Simulation summary

DFT (r2SCAN) predicts that a Si dangling bond (backed by two Si and one Ge, a model of the Pb1 centre) near the interface of SiO₂ on Si₀.₇₅Ge₀.₂₅(001) with the in-plane lattice parameter of the Si₀.₇₅Ge₀.₂₅ fixed to that of Si (1.0 Å into the Si0.75Ge0.25 from interface 1) (remark: one site in one model; one charge is only metastable; the same calculation in HSE06 failed its lab check on Si and SiC) has a (+1/0) charge transition level above the VBM of Si₀.₇₅Ge₀.₂₅ of -0.34 eV.
TASK gives an O vacancy with added 2 H near the interface of HfO2/SiO2 on Si0.75Ge0.25(001) strained to Si (0.1 Å into the amorphous SiO2 from interface 1, the upper (001) face of Si0.75Ge0.25 against SiO2) (remark: one site in one model; one charge is only metastable; the passivant doesn't stay bonded at the defect; the same calculation in HSE06 missed its lab check) a (+1/0) charge transition level above the VBM of Si₀.₇₅Ge₀.₂₅ of -3.58 eV.